First-principles data

When the elementary step SiH₂N(CH₃)₂* → SiHN(CH₃)₂* + H* at the Si/Ti-terminated (0001) surface of Ti₅Si₃ is calculated with r2SCAN+rVV10//rev-vdW-DF2 (remark: not checked against measurements; run without spin, with rev-vdW-DF2's change with spin added; the program warned about an electronic state), the ΔE of reaction with adsorbates at infinite separation is -0.76 eV.

When the reaction CH3CH2OH* → CH3CHOH* + H* on Mo(110) precovered with 2.3 (Cp) per nm² (1.75 nm² cell) is calculated with optB88-vdW//rev-vdW-DF2 (remark: not checked against measurements), the ΔE of reaction with adsorbates at infinite separation is -0.34 eV.

When Ti(CH₃)Cl₃* dissociation to Ti(CH₃)Cl₂* and Cl* on C54-phase TiSi₂(131) with mixed Si/Ti termination (indexed with a < b < c) is calculated with RPBE//rev-vdW-DF2 (remark: this method puts whole depositions too far uphill), the ΔE of reaction with adsorbates at infinite separation is -1.19 eV.

When SiI₂OCH₃* scission to SiIOCH₃* + I* on Si-terminated ZrSi₂ (021) (axis convention c < a < b) is calculated with optB88-vdW//rev-vdW-DF2 (remark: not checked against measurements), the ΔE of reaction with adsorbates at infinite separation is -0.54 eV.